Calculated properties

[HSE03] CrMo4V8 (0 0 1) surface [No. 12], 9.1 Å thick (remark: doubtful: it includes the strain energy of another functional's geometry): surface energy σ = 3.17 J/m^2